Simulation summary

aluminium nitride (AlN) [#186], ordered alloy formed by replacing 1 out of every 8 N atoms with C, wurtzite structure, neutral Al8N7C cell of symmetry Cm, in shear on (10-10) along [-12-10], other stresses relaxed
functional: DFT (r2SCAN)
remark: the cell distorts with no load, and only one orientation of that was followed
length of the most stretched Al–N bond at 17.5% shear strain: 1.947 angstrom
length of the most stretched Al–N bond at 21% shear strain: 1.957 angstrom
length of the most stretched Al–N bond at 22.8% shear strain: 1.961 angstrom
length of the most stretched Al–N bond at 24.5% shear strain: 1.966 angstrom